DFT results

formula  system  functional  remark  activation energy relative to the separately adsorbed reactants [eV]
Si<sub>2</sub>H<sub>6</sub>* + F* → SiH<sub>3</sub>SiH<sub>2</sub>* + HF* on Mo<sub>3</sub>Si(110) (Si termination, precovered with 14.8 F per nm²)  surface cell area 1.35 nm²  r²SCAN+rVV10//rev-vdW-DF2  the same calculation in rev-vdW-DF2 missed its lab check on clean surfaces' barriers; the surface itself rearranges; the layer rearranges into a lower form than its reference; it may split as it lands; the layer has a lower arrangement that the search missed; the barrier may be too high, as the path starts above the reactants' lowest state; the layer rearranges into a higher form than its reference, and a lower one may exist; may include a further rebuilding of the surface  2.13
reaction Ni(EtCp)2* + H* → Ni(EtCp)* + EtCpH* on Al-terminated NiAl(100)  EtCpH: 1-ethylcyclopentadiene  rev-vdW-DF2  this method missed its lab check; the path may rise further; only an estimate, as no saddle converged  1.25
the reaction N2H4* + Cl* → NH2NH* + HCl* on Rh(100)  -  RPBE//rev-vdW-DF2  only an estimate, as no saddle converged; a reactant or product has no intact minimum  1.45
the reaction MoO2Br2* + H* → MoO2Br* + HBr* on Si-terminated Mo5Si3(110)  -  rev-vdW-DF2  this method missed its lab check; a much lower path may exist  2.12